DFT results

Dy9F11S8 in Imm2, No. 44 / r2SCAN+rVV10 with independent particles and HSE06's gap, where absorption reaches 1 per μm (remark: 0.46 eV above the gap) / photon energy at which the absorption coefficient reaches 1 μm⁻¹ 2.64 eV
Sb2Se2SrTe8 in C222_1, No. 20 / an independent-particle absorption spectrum (r2SCAN, shifted to HSE06's gap) (remark: by direct transitions alone, 0.14 eV above the indirect gap) / photon energy at which the absorption coefficient reaches 1 μm⁻¹ 1.10 eV
C40Si39Ti in Pm, No. 6, gap: HSE06, wavelength: 589, thickness: 500 / r2SCAN with independent particles and HSE06's gap, where absorption reaches 1 per μm (remark: by direct transitions alone, 0.64 eV above the indirect gap) / photon energy at which the absorption coefficient reaches 1 μm⁻¹ 3.63 eV
Zn2Al3SiAsTe7 in Pm, gap: HSE06, wavelength: 193, thickness: 500 / r2SCAN with independent particles and HSE06's gap, where absorption reaches 1 per μm (remark: 0.47 eV above the gap) / photon energy at which the absorption coefficient reaches 1 μm⁻¹ 2.34 eV
FeLa2MoO6 in P2_1/c, No. 14 / r2SCAN+U with independent particles and r2SCAN+U's gap, where absorption reaches 1 per μm / photon energy at which the absorption coefficient reaches 1 μm⁻¹ 1.61 eV
LiVS2 in P63/mmc / r2SCAN+rVV10 with independent particles and HSE06's gap, where absorption reaches 1 per μm (remark: by direct transitions alone, 0.02 eV above the indirect gap) / photon energy at which the absorption coefficient reaches 1 μm⁻¹ 1.48 eV
O15Zr8 in P1, No. 1 / r2SCAN with independent particles and G0W0's gap, where absorption reaches 1 per μm (remark: by direct transitions alone, 0.11 eV above the indirect gap) / photon energy at which the absorption coefficient reaches 1 μm⁻¹ 2.50 eV
NaNbO2 in P6_3/mmc, No. 194 / r2SCAN with independent particles and HSE06's gap, where absorption reaches 1 per μm (remark: by direct transitions alone, 0.11 eV above the indirect gap) / photon energy at which the absorption coefficient reaches 1 μm⁻¹ 2.41 eV
KP2S6Sb in P2_1, No. 4 / an independent-particle absorption spectrum (r2SCAN+rVV10, shifted to HSE06's gap) / photon energy at which the absorption coefficient reaches 1 μm⁻¹ 3.30 eV / zero-frequency birefringence at the independent-particle level 0.167 / spread of the absorption onset energy E_onset between polarisations 0.09 eV / long-wavelength refractive index (IPA) 2.45 / independent-particle electronic dielectric constant 6.00 / computed absorption onset relative to the band gap 0.20 eV
Nb3O6Ti in P6_322, No. 182 / r2SCAN+U with independent particles and r2SCAN+U's gap, where absorption reaches 1 per μm (remark: by direct transitions alone, 0.06 eV above the indirect gap) / photon energy at which the absorption coefficient reaches 1 μm⁻¹ 0.73 eV
Cl3O3Ta2 in P4/mmm, No. 123, gap: G0W0, wavelength: 444, thickness: 500 / r2SCAN with independent particles and G0W0's gap, where absorption reaches 1 per μm (remark: by direct transitions alone, 0.10 eV above the indirect gap) / photon energy at which the absorption coefficient reaches 1 μm⁻¹ 2.74 eV
Ti3O5 in Cmcm / r2SCAN+U with independent particles and r2SCAN+U's gap, where absorption reaches 1 per μm (remark: by direct transitions alone, 0.04 eV above the indirect gap) / photon energy at which the absorption coefficient reaches 1 μm⁻¹ 0.74 eV